Computed values

Crystal & Space group & Functional & Result \\
\hline
Ti$_{2}$Fe$_{3}$Be & P6$_{3}$/mmc & r2SCAN & maximum local magnetic moment 2.02 Bohr magnetons; magnetization 0.48 T; absolute value of the spin polarization at E$_{F}$ 18 % \\
AgOsO$_{3}$ & R-3c & r2SCAN & maximum local magnetic moment 1.02 Bohr magnetons; magnetization 0.00 T \\
Ca2RuTcO6 & P21/c & r2SCAN & maximum local magnetic moment 1.49 Bohr magnetons; magnetization 0.00 T; absolute value of the spin polarization at E$_{F}$ 0.0 %; magnetic energy difference ΔE = E$_{other}$ − E$_{FM}$ (lowest-energy other order) -89 meV per magnetic atom \\
TlCuMnS2 & Cc, #9 & r2SCAN & maximum local magnetic moment 4.00 Bohr magnetons; magnetization 0.00 T; magnetic energy difference ΔE = E$_{other}$ − E$_{FM}$ (lowest-energy other order) -160 meV per magnetic atom \\